| Compound | Space group | System | Functional | Remark | Result |
|---|---|---|---|---|---|
| aqueous Si-N bond cleavage of SiF$_{2}$-NH within the ring cluster SiF$_{2}$NH(SiH$_{2}$NH) (silicon nitride model) by F⁻ | - | 3 further explicit waters, etchant at 1 mol/L, associative path | ωB97M-V/SMD//B3LYP-D4 | this method missed its lab check | G$_{rel}$ of the reactant complex (RC) at 25 °C, with the infinitely separated reactants set to zero 27.8 kJ/mol; activation free energy from the separated reactants to the first transition state (Si–F bond formation) at 25 °C 31.5 kJ/mol; ΔG for forming the first intermediate, an adduct, from the separate reactants at 25 °C -12.9 kJ/mol; ΔG of TS2 vs. separated reactants (H transfer, 25 °C) 7.0 kJ/mol; Gibbs energy ΔG of the 2nd intermediate (addition complex) relative to the infinitely separated reactants at 25 °C -3.3 kJ/mol; relative Gibbs energy of intermediate 3 (adduct, 25 °C, separated reactants = 0) -3.7 kJ/mol |
| wurtzite GaN | P63mc | S on N's site next to a vacancy of Ga, net spin 2 μB at charge 0 and 1 μB at charge -1 | DFT-HSE06 | from an extrapolated curve; such barriers missed their lab check, and real ones can be far lower | classical e⁻ capture barrier (CCD curve crossing, q$_{initial}$ = 0) 0.47 eV; classical hole capture barrier at charge -1 from the configuration coordinate diagram 0.51 eV |
| SiHOCH(CH$_{3}$)$_{2}$* fragmentation step giving CH$_{3}$CH(CH$_{3}$)O* + SiH* on a Ti$_{5}$Si$_{3}$(0001) slab with an Si/Ti mixed termination | - | - | rev-vdW-DF2 | the program warned about an electronic state; the barrier may be too low, as DFT didn't follow the whole path | length of the breaking O-Si bond in the transition state 2.46 Å; rigid-slab imaginary frequency at the first-order saddle point, given as a positive number 158 cm⁻¹; net QTAIM charge on the adsorbate in the transition state -1.02 e; zero-point energy contribution to the forward activation barrier -0.04 eV |
| lanthanum-doped Hf$_{0.25}$Zr$_{0.75}$O$_{2}$, monoclinic P21/c polymorph, 6.25% cation-site substitution, 1.56% of O sites vacant as compensation | - | stress-free, one quasi-random Zr23Hf7La2O63 cell | r²SCAN+rVV10 | - | mean net Bader charge of La 2.14 e; mean net Bader charge of Zr 2.67 e; mean net Bader charge of Hf 2.72 e; mean net Bader charge of O -1.35 e |
| gaseous Ir(Me-amd)(C2H4)2 | - | name: (N,N'-dimethylacetamidinato)bis(ethylene)iridium | binary-encounter-Bethe (BEB) theory on G0W0 levels//ωB97X-D3(BJ) | not checked against measurements | total electron-impact ionization cross section at 50 eV 35.7 Å²; total electron-impact ionization cross section at 70 eV 37.1 Å²; total electron-impact ionization cross section at 100 eV 35.8 Å²; total electron-impact ionization cross section at 200 eV 28.1 Å²; total electron-impact ionization cross section at 500 eV 16.4 Å²; total electron-impact ionization cross section at 1000 eV 9.89 Å² |
| gaseous CCl2Br | - | name: bromodichloromethyl radical | binary-encounter-Bethe (BEB) theory on G0W0 levels//ωB97X-D3(BJ) | not checked against measurements | total electron-impact ionization cross section at 10 eV 0.123 Å²; total electron-impact ionization cross section at 12 eV 0.440 Å²; total electron-impact ionization cross section at 15 eV 2.07 Å²; total electron-impact ionization cross section at 20 eV 5.10 Å²; total electron-impact ionization cross section at 30 eV 9.17 Å²; total electron-impact ionization cross section at 50 eV 12.3 Å² |
| hexagonal dipalladium silicide (Pd$_{2}$Si) | P-62m | Fe2P-type structure, in tension along [0001], other stresses relaxed | DFT-r2SCAN | past the first instability in r2SCAN | dilatation at 27.5% applied strain in tension 11.0 %; dilatation at 30% applied strain in tension 12.4 %; dilatation at 32.5% applied strain in tension 13.7 %; dilatation at 35% applied strain in tension 15.2 %; dilatation at 37.5% applied strain in tension 16.8 %; dilatation at 40% applied strain in tension 18.3 % |
| gas-phase reaction Zr(N(CH3)2)4 + Si(NH2)4 → Zr(N(CH3)2)3(NH2) + Si(NH2)3(N(CH3)2) | - | second reactant: a molecular model of an amino group; surface modeled: silicon nitride | ωB97M-V//ωB97X-D3(BJ) | not checked against measurements | enthalpy change of the reaction at 298 K 6.9 kJ/mol; reaction Gibbs free energy (T = 100 °C, p = 1 bar) -3.6 kJ/mol; reaction Gibbs free energy (T = 200 °C, p = 1 bar) -6.8 kJ/mol; reaction Gibbs free energy (T = 300 °C, p = 1 bar) -10.2 kJ/mol; reaction Gibbs free energy (T = 400 °C, p = 1 bar) -13.7 kJ/mol |
| amorphous gallium zinc oxide with an atomic Ga:Zn ratio of 1:1 | - | Ga atom (bonded to 5 O; to 4 O without the defect; 3.82 Å from the defect) at interstitial H (charge -1; as a hydroxyl; nearest metals Zn at 2.6 Å, Ga at 2.6 Å, Zn at 2.7 Å, Zn at 2.8 Å and Ga at 2.9 Å) | HSE06 on r²SCAN geometries | such values missed their lab check; a learned potential made the glass; metals trap two of the electrons | quadrupole interaction constant C_Q of the ⁷¹Ga nucleus 17.2 MHz |
| cubic GaAl$_{3}$P$_{4}$ | P-43m | $\mathrm{Cl_{i}}$, an ordered alloy, with the pure elements as reservoirs | DFT-HSE06 | a lower state may be missing; not checked against measurements | formation energy for E$_{F}$ in the middle of the band gap 2.27 eV; ground-state defect charge for E$_{F}$ − E$_{V}$ = E$_{g}$/2 1 e; E$_{form}$ at the VBM (q = +1) 1.12 eV; E$_{form}$ at the VBM (q = -1) 3.85 eV |
| initially bare monoclinic HfO2(-111), after adding 10.7 HF per nm² | - | one impact of a neutral 25 eV Ar atom, incident along the normal, aimed at a point 0.1 Å from the highest Hf atom, on a line that passes 1.08 Å from F 1.5 Å above the top and 1.79 Å from F 0.9 Å above the top, slab at 0 K, depths below the host's highest atom, negative above it | r²SCAN molecular dynamics | the total energy wasn't well conserved; one trajectory, not a mean | projectile kinetic energy at 44 fs 3.83 eV; projectile kinetic energy at 57.5 fs 4.84 eV; projectile kinetic energy at 71 fs 4.75 eV; projectile kinetic energy at 83.6 fs 4.73 eV |
| wurtzite aluminium nitride | P6$_{3}$mc | $\mathrm{Zn_{Al}}$-$\mathrm{Zn_{Al}}$ pair, charge +1, spin 3/2, about Cs symmetry, nucleus: N with 2 Al at 1.86 to 1.92 Å and 2 Zn at 1.99 Å, 3.27 Å from the atom with the most spin | r²SCAN on HSE06 geometries | - | ¹⁴N quadrupole coupling constant e²qQ/h 3.57 MHz; local spin population from Voronoi analysis 0.487 electrons |
| interstitial O near the a-HfO$_{2}$/a-InGa$_{3}$Zn$_{2}$O$_{8}$ interface | - | 0.1 Å into the amorphous HfO2 from interface 2, bonded to 1 In + 2 O at charge +2, bonded to 2 Ga + 1 In + 1 Zn at charge -2 | DFT-HSE06 | one site in one model; a metastable level; the defect moves or rebonds away from this site; this method missed its lab check; includes rebonding | optical (vertical) transition level ε$_{opt}$(-1→-2) with respect to the valence band maximum of amorphous InGa$_{3}$Zn$_{2}$O$_{8}$ 3.39 eV; ionic relaxation energy in charge state -2 after a vertical transition from charge state -1 1.80 eV; optical (vertical) transition level ε$_{opt}$(-2→-1) with respect to the valence band maximum of amorphous InGa$_{3}$Zn$_{2}$O$_{8}$ 0.31 eV; ionic relaxation energy in charge state -1 after a vertical transition from charge state -2 1.28 eV; mass-weighted structural difference between the equilibrium geometries in charge states -1 and -2 8.6 amu^½ Å |
| β-gallium sesquioxide | C2/m | $\mathrm{W_{Ga}}$, charge +1, spin 1, on the Ga site with 6 O at a mean 2.00 Å, about C1 symmetry, nucleus: Ga with 4 O at 1.82 to 1.87 Å, 3.36 Å from the atom with the most spin | PBEsol on HSE06 geometries | - | C$_{Q}$(⁶⁹Ga) 19.1 MHz; local spin population from Voronoi analysis 0.008 electrons |
| reaction Ir(CH2CHCH2)(CO)3(g) + 7/2 H2(g) → Ir(s) + 3 CO(g) + 3 CH4(g) | - | - | r²SCAN+rVV10//rev-vdW-DF2 | this method missed its lab check, putting depositions too far uphill | reaction energy from total electronic energies -1.68 eV; Gibbs free energy change at 200 °C for gaseous reactants and products each at 1 bar -2.49 eV; Gibbs free energy change at 300 °C for gaseous reactants and products each at 1 bar -2.73 eV; Gibbs free energy change at 400 °C for gaseous reactants and products each at 1 bar -2.95 eV |
| amorphous indium gallium zinc oxide with an atomic ratio of In:Ga:Zn = 3:1:1 | - | In atom (bonded to 5 O; 3.51 Å from the defect) at an O vacancy with one H 3.9 Å away (charge +1; as H on metal; the missing O was bonded to 1 In and 3 Zn; the metals nearest to the vacant site are Zn at 2.0 Å, Zn at 2.1 Å, Zn at 2.4 Å, In at 2.5 Å and In at 3.0 Å) | HSE06 on r²SCAN geometries | such values missed their lab check, which had only other elements; a learned potential made the glass; the sign means little, as η is near 1 | ¹¹⁵In quadrupolar coupling constant C_Q 158 MHz |
| Ge adatom on bare GaAs(110) | - | - | DFT-PBEsol | the same calculation in r2SCAN+rVV10 missed its lab check on barriers | E$_{d}$ (hopping, easiest direction) 0.569 eV; E$_{a}$ for hopping along the second-fastest diffusion direction 0.928 eV |
| CCHCHCCO adsorbate on Pt(111) | - | - | rev-vdW-DF2 | - | minimum adsorbate–surface C–Pt distance 1.95 Å; max. C-C bond length (adsorbate) 1.47 Å; C–H bond length in the adsorbate 1.09 Å; C–O bond length in the adsorbate 1.20 Å |
| tetragonal (P42/nmc) Hf0.25Zr0.75O2 with Ca on 3.12% of the cation sites and compensating vacancies on 1.56% of the O sites | - | stress-free, one quasi-random Zr24Hf7CaO63 cell | HSE06 on r²SCAN+rVV10 geometries | the same calculation in r2SCAN+rVV10 missed its lab check | energy difference from the polar Pca2_1 phase, E − E(Pca2_1) 27.9 meV per formula unit |
| alpha-Al2O3 | R-3c | C on O's site next to F on O's site, charge +1, spin 1, about C1 symmetry, nucleus: O with 4 Al at 1.84 to 2.01 Å, 2.73 Å from the atom with the most spin | r²SCAN on HSE06 geometries | the ground state is unsure | nuclear quadrupole coupling constant of ¹⁷O 2.28 MHz; local spin population from Voronoi analysis 0.046 electrons |
| ZrSiO4 | I41/amd | interstitial Pd | r²SCAN with HSE06 band edges | a lower state may be missing; such peaks were too low in GaN | vertical emission energy for radiative hole capture by the 0 state 2.29 eV |
| amorphous Ga-Zn oxide (Ga:Zn = 2:1) | - | Ga atom (bonded to 4 O; 3.82 Å from the defect) at an O vacancy (charge 0; the missing O was bonded to 2 Ga and 1 Zn; nearest metals Zn at 1.3 Å, Ga at 1.6 Å, Ga at 2.8 Å, Ga at 3.2 Å and Ga at 3.5 Å) | LAK on r²SCAN geometries | such values missed their lab check; a learned potential made the glass; includes a lasting rearrangement of the glass | quadrupole interaction constant C_Q of the ⁷¹Ga nucleus -12.7 MHz |
| AlSb (F-43m) with Cd on 1.56% of the Al sites (2.7×10²⁰ cm⁻³) | - | periodic array of neutral dopants, at the undoped r2SCAN+rVV10 lattice, no spin-orbit coupling | LAK on r²SCAN geometries | the same calculation in HSE06 missed its lab check | optical effective mass of the undoped host at the same hole concentration in the rigid-band approximation 0.405 m_e; unscreened plasma frequency ħω_p (rigid-band model of the undoped host, same hole density) 0.954 eV |
| reaction AlH(Cp)* → AlH* + (Cp)* on Al/Cu-terminated θ-CuAl2(101) | - | - | harmonic transition-state theory on rev-vdW-DF2 | this method missed its lab check on barriers; DFT didn't follow the whole path | log10(k$_{1}$/s⁻¹), forward step, T = 200 °C 5.5; log10(k$_{1}$/s⁻¹), forward step, T = 300 °C 6.6; log10(k$_{1}$/s⁻¹), forward step, T = 400 °C 7.4; log10(k$_{rev}$/s⁻¹) at 300 °C, per site at unit coverages 8.3 |
| aqueous cleavage of the Si-C bond of SiH-CH2 at a corner of the cage Si4(CH2)6, whose other corners bear H (a cluster model of SiC) by acid hydrolysis with H3O⁺ | - | 3 further explicit waters, etchant at 1 mol/L, dissociative path | PBE0-D3(BJ)/SMD//B3LYP-D4 | this method missed its lab check; probably too high, as the hydronium must stay beside the bond | G$_{rel}$ of the reactant complex (RC) at 25 °C, with the infinitely separated reactants set to zero 30.2 kJ/mol; ΔG$_{TS1}$ relative to infinitely separated reactants (transfer of 3 H), 25 °C 160.8 kJ/mol; free energy ΔG of the first reaction intermediate (scissile bond intact) relative to the separate reactants at 25 °C 158.6 kJ/mol; G$_{rel}$ of Int2 (bond cleaved without replacement, T = 25 °C, isolated reactants as zero) 174.5 kJ/mol; ΔG of the product complex vs. separated reactants (25 °C) -27.4 kJ/mol |
| polar orthorhombic (Pca21) HfO2 with Sr on 3.12% of the cation sites, compensating vacancies on 1.56% of the O sites and uncompensated vacancies on 1.56% of the O sites | - | stress-free, one quasi-random Hf31SrO62 cell, uniform polarization reversal through the tetragonal structure | r²SCAN+rVV10 | not checked against measurements; the tetragonal structure is distorted | ferroelectric switching energy barrier 74.4 meV per formula unit; energy difference between the reversed and initial states at fixed dopant positions 39.3 meV per formula unit; spontaneous polarisation along c, taken as half the switched charge 49.3 μC/cm2 |
| zinc-blende SiGe | - | $\mathrm{Co_{Si}}$, an ordered alloy, charge -1, spin 1, about Cs symmetry, nucleus: Co with 4 Ge at 2.36 to 2.41 Å, part of the defect and with the most spin | PBEsol on HSE06 geometries | not checked against measurements | ⁵⁹Co nuclear quadrupole coupling constant 45.6 MHz |
| Si–H bond scission by F⁻(aq) in the silicon model cluster Si(SiH$_{3}$)$_{3}$–H | - | 6 further explicit waters, etchant at 1 mol/L, associative path | ωB97M-V/C-PCM//B3LYP-D4 | this method missed its lab check | G$_{rel}$ of the reactant complex (RC) at 25 °C, with the infinitely separated reactants set to zero 30.1 kJ/mol; activation free energy from the separated reactants to the first transition state (Si–F bond formation) at 25 °C 58.4 kJ/mol; Gibbs free energy of the intermediate (adduct) relative to the separated reactants at 25 °C 55.6 kJ/mol; free energy of the second transition state (Si–H bond breaking and hydrogen transfer) with respect to the isolated reactants at 25 °C 118.7 kJ/mol; ΔG of the product complex vs. separated reactants (25 °C) -4.0 kJ/mol |
| c-diindium trioxide | - | $\mathrm{H_{i}}$-$\mathrm{O_{i}}$ pair, net spin 1 μB at charge +2 and 0 μB at charge +1, in a metastable form at charge +2 | DD-r²SCAN | the pair isn't bound at some charges | generalised configuration coordinate offset ΔQ between the +2 and +1 charge states 3.09 amu^½ Å; maximum atomic displacement between charge states +2 and +1 0.46 Å |
| isolated Pt adatom on Cu(100) under 3% biaxial tensile strain | - | - | transition-state theory on PBEsol with r²SCAN+rVV10's prefactor | not checked against measurements | single-path hopping rate in the most favorable direction at 25 °C 3.7e-07 s⁻¹; single-path hopping rate in the most favorable direction at 100 °C 0.0023 s⁻¹; single-path hopping rate in the most favorable direction at 250 °C 47 s⁻¹; single-path hopping rate in the most favorable direction at 400 °C 12000 s⁻¹ |
| 2H-tungsten(IV) sulfide | P6$_{3}$/mmc | $\mathrm{Ti_{W}}$, net spin 1 μB at charge -1 and 0 μB at charge -2 | DFT-HSE06 | an unsure charge correction | generalised configuration coordinate offset ΔQ between the -1 and -2 charge states 0.59 amu^½ Å; maximum atomic displacement between charge states -1 and -2 0.02 Å |
| amorphous indium gallium zinc oxide with an atomic ratio of In:Ga:Zn = 2:3:1 | - | O atom (neighbours Ga at 1.87 Å (which has 6 O), In at 2.08 Å (6 O), In at 2.12 Å (5 O); 3.84 Å from the defect) at an O vacancy (charge +2; the missing O was bonded to 2 In and 2 Zn; nearest metals In at 1.8 Å, Zn at 2.0 Å, Zn at 2.3 Å, In at 3.0 Å and Ga at 3.3 Å), 1 eV broadening, energy scale calibrated to ZnO's measured peak | LAK with a full core hole on r²SCAN geometries | such values missed their lab check; a learned potential made the glass | O K-edge XANES onset energy at σ = 0.25 Mb 531.67 eV; O K-edge absorption centroid position in the 528–548 eV window 538.69 eV; position of the 1st of 3 absorption peaks at the O K edge 533.1 eV; photon energy of O K-edge absorption peak 2 of 3 539.4 eV; energy of the 3rd of 3 peaks in the O K-edge XAS spectrum 546.2 eV |